| crystal | space group | case | method | remark | result | observed |
|---|---|---|---|---|---|---|
| MoTe2 (molybdenum ditelluride) | - | nanosheet | DFT-PBEsol | - | electronic density of states near the Fermi level (within about 0.2 eV) 0.260 states/eV per atom | - |
| orthorhombic Zn4MgO5 | Immm | -1% biaxial strain parallel to (001) | DFT-PBEsol | - | electron effective mass 0.21 m_0 | - |
| trigonal Sn2Pb4STe5 | P3m1 | - | optB88-vdW | doubtful | reciprocal of the direction-averaged inverse hole effective mass 0.082 m_0 | - |
| Mg2RhAl3 | R-3m | at 10 GPa | DFT-PBEsol | - | elastic stiffness constant C33 293.6 GPa; elastic stiffness constant C44 87.08 GPa; polycrystalline Poisson's ratio ν (Hill average) 0.253; polycrystalline P-wave velocity 7.646 km s⁻¹; vt (polycrystal) 4.398 km s⁻¹; elastic-constant Debye temperature TD 586.8 K | - |
| cubic IrRb3H6 | Fm-3m | pressure: 3 GPa | DFT (LDA) | - | calculated smallest direct gap 3.221 eV | - |
| orthorhombic Ni2MnHf2 | Immm | - | DFT (LDA) | doubtful: it includes the strain energy of another functional's geometry | formation enthalpy -0.26 eV per atom | - |
| trigonal WHfSnS6 | P3m1 | - | DFT-HSE06 | - | calculated electronic band gap 0.00 eV | - |
| tetragonal Mo2PrSi2C | P4/mmm | -2.25% biaxial strain parallel to (001) | DFT-HSE06 | 4f levels left out | calculated electronic band gap 0.00 eV | - |
| tetragonal Sr2AlNbO6 (strontium aluminum niobate) | P4/mmm | 33% unlike-species pairs, P4/mmm ordering | MACE-MPA-0 (machine-learned potential) | - | total-energy difference E − E(ordered Fm-3m) 54.56 meV/atom | - |
| Hf3Se2Te4 | P-3m1 | - | rVV10 | - | theoretical density 7.558 g/cm³; average distance from each atom to its closest neighbor 2.848 Å; length of lattice vector a 3.925 Å; length of lattice vector c 19.83 Å; average Hf-site bond length (6 nearest neighbors) 2.848 Å | - |
| tetragonal AlCdPd2Sr | I-4m2 | - | DFT-r2SCAN | - | electronic density of states near the Fermi level (within about 0.2 eV) 0.424 states/eV per atom; G_VRH 20.29 GPa; Hill-averaged Young's modulus 55.85 GPa; elastic stiffness constant C11 96.54 GPa; elastic stiffness constant C12 51.37 GPa; elastic stiffness constant C13 70.47 GPa | - |
| tetragonal Al4Cr | I4/m | moments aligned ferromagnetically | vdW-DF-cx | doubtful: it includes the strain energy of another functional's geometry | formation enthalpy -0.04 eV per atom | Al4Cr (ε): formation enthalpy = -85.9 kJ/mol |